Calculated properties

## the reaction RuF* → Ru* + F* on Ru(0001) precovered with 11.8 O per nm², 1.02 nm² cell
RPBE//rev-vdW-DF2 results
remark: the products may have a lower form, or attract; the top lies below the separated reactants or products
reverse activation barrier from the separately adsorbed products: -0.19 eV

## H–N bond scission in adsorbed NH to give adatoms on fluorine-precovered Rh(111) (13.9 F atoms/nm²), lateral cell area: 1.01 nm²
optB88-vdW//rev-vdW-DF2 results
remark: the same calculation in rev-vdW-DF2 missed its lab check on clean surfaces' barriers; an adsorbed atom has sunk below the surface
reverse activation barrier from the separately adsorbed products: 0.70 eV

## surface reaction MoCl₅_ads → MoCl₄_ads + Cl_ads on Mo(110) with 10.7 × 10¹⁴ cm⁻² of preadsorbed O, lateral cell area: 1.12 nm²
optB88-vdW//rev-vdW-DF2 results
remark: the same calculation in rev-vdW-DF2 missed its lab check on clean surfaces' barriers; it may split as it lands; a ligand has nearly left the adsorbed molecule; the layer has a lower arrangement that the search missed; the layer rearranges into a higher form than its reference, and a lower one may exist; further bonds break past the saddle
reverse activation barrier from the separately adsorbed products: 2.10 eV

## the reaction SiH3Cl* → SiH2Cl* + H* on Si-terminated C54-TiSi2(111) precovered with 10.3 Cl per nm², 1.36 nm² cell
r2SCAN+rVV10//rev-vdW-DF2 results
remark: the same calculation in rev-vdW-DF2 missed its lab check on clean surfaces' barriers; the surface itself rearranges; the layer rearranges into a lower form than its reference; an adsorbed state may be short-lived; the layer has a lower arrangement that the search missed; counts from the reactant's rearranged layer; the top may be too high, as its layer is in a higher form than the reactant's; may include a further rebuilding of the surface
reverse activation barrier from the separately adsorbed products: 1.78 eV

## dissociation of adsorbed SiHCl₃ into adsorbed SiCl₃ and H on O-covered, Si-terminated tetragonal MoSi₂(112) (12.1 O nm⁻²), lateral cell area: 1.24 nm²
r2SCAN+rVV10//rev-vdW-DF2 results
remark: the same calculation in rev-vdW-DF2 missed its lab check on clean surfaces' barriers; the surface itself rearranges; the layer rearranges into a lower form than its reference; the layer has a lower arrangement that the search missed; may include a further rebuilding of the surface; only an estimate, as no saddle converged
reverse activation barrier from the separately adsorbed products: 1.45 eV